Task: estimate the r2SCAN with independent particles and HSE06's gap result for CaCdBe(SO4)F4 in I-4m2, no. 119 (gap: HSE06, wavelength: 589, thickness: 500).
Answer: α(589 nm) 0.00 per μm, theoretical maximum solar cell efficiency for a film 500 nm thick 0.0 %, ion-clamped dielectric constant within the independent-particle approximation (IPA) 2.41 and Abbe's number 87.5